Computed values

When interstitial H near the a-ZrO2/a-Al2O3 interface (0.3 Å into the amorphous Al2O3 from interface 2, bonded to 1 O at charge +1, bonded to 2 Zr at charge -1) is calculated with DFT-HSE06 (remark: one site in one model; a metastable level; the H stays a proton, with its electrons on the stack's own atoms; this method missed its lab check; includes rebonding), the vertical CTL (-1 → 0) referenced to the VBM of a-ZrO2 is 0.30 eV, the lattice relaxation energy following the vertical -1 → 0 transition is 2.12 eV and the mass-weighted displacement ΔQ between charge states 0 and -1 is 4.2 amu^½ Å.